Calculated properties

| compound | space group | method | computed band gap [eV] |
|---|---|---|---|
| monoclinic Ag3SbSe3 | P21/c, no. 14 | HSE06 | 1.77 |
| hexagonal ZrCrAs | P-62m, no. 189 | r²SCAN | 0.00 |
| rhombohedral Ca3Bi2Te6 | R-3m, no. 166 | HSE06 | 1.35 |
| monoclinic LiCrGe2O6 | P21/c, no. 14 | HSE06 | 4.61 |
| rhombohedral GdGaF6 | R-3, no. 148 | r²SCAN | 6.33 |
| tetragonal YCuPO | P4/nmm, no. 129 | HSE06 | 0.00 |
| cubic Ba2CaRhO6 | Fm-3m, no. 225 | HSE06 | 1.13 |
| cubic LiTl2ScCl6 | Fm-3m, no. 225 | r2SCAN+rVV10 | 4.19 |